First-principles data

a Rh monomer at a close-packed step on V(110) was studied in r2SCAN+rVV10 (remark: this method missed its lab check on barriers; the adatom is metastable, as it's lower once it enters or rearranges the surface), where its barrier to adatom hopping along the ascending step edge, on the lower terrace side equals 0.490 eV, its step-descent barrier by hopping, from the upper step edge equals 1.608 eV and its E<sub>ex</sub> for descent of the step (from the upper edge) equals 0.348 eV.
an isolated Ni adatom at the A-type step (square microfacet) of Ti(0001) was studied in DFT (PBEsol) (remark: the same calculation in r2SCAN+rVV10 missed its lab check on barriers), where its barrier to adatom hopping along the ascending step edge, on the lower terrace side equals 0.376 eV, its excess energy of the hop-down transition state over the terrace-hop transition state equals 1.145 eV and its Ehrlich–Schwoebel barrier for exchange (step-descent saddle energy minus terrace saddle energy) equals 0.220 eV.